PBEsol predicts that BaSrMg₄Sb₄ (C2/m, #12) has a mean distance from Ba to its 6 nearest neighbours of 3.436 Å and a mean distance from Sr to its 6 nearest neighbours of 3.403 Å.